At the r2SCAN+rVV10 level, an SnS-type monolayer of PbSnSeTe (Sn and Te above, Pb and Se below) (relaxed from a polar start) (remark: not checked against measurements) shows a lattice parameter (armchair) of 4.478 Å, a lattice constant along the zigzag direction of 4.440 Å, a separation of the two outermost atomic planes of 2.96 Å, a metal off-centring along the armchair axis of 0.137 Å, an in-plane dipole moment per unit area (2D polarization) of 124 pC/m and a change in electrostatic potential from the vacuum below to the vacuum above of -0.525 V.

According to PBEsol, a SnGeSeTe monolayer of the SnS structure type whose top side carries Ge and Te and whose bottom side carries Sn and Se (optimized from a polar starting geometry) (remark: not checked against measurements) has a lattice parameter (armchair) of 4.242 Å, a lattice constant along the zigzag direction of 4.207 Å, a separation of the two outermost atomic planes of 2.88 Å, a metal off-centring along the armchair axis of 0.134 Å, an in-plane dipole moment per unit area (2D polarization) of 160 pC/m and a change in electrostatic potential from the vacuum below to the vacuum above of -0.326 V.